## the second transition state in the aqueous cleavage of the Si-Si bond of SiH(SiH3)F-SiH3 (a cluster model of silicon) by OH⁻, 3 further explicit waters, etchant at 1 mol/L, associative path; at this point: Si-Si breaks
B3LYP-D4/C-PCM results
Si-Si distance (bond to the leaving group): 3.052 Å
magnitude of the imaginary frequency: 85 cm-1

## second transition state in the aqueous oxidation of the Si-Si bond of SiH2(OH)-SiH2F (a cluster model of silicon) by H2O2, 3 further explicit waters, etchant at 1 mol/L, multistep oxidation; at this point: Si-O forms, Si-Si breaks, O-O breaks and 2 H transfers
B3LYP-D4/C-PCM results
Si-Si distance (bond to the leaving group): 2.448 Å
magnitude of the imaginary frequency: 329 cm-1
Si-O distance (forming bond): 2.546 Å
angle between the forming bond and the bond to the leaving group: 40 degrees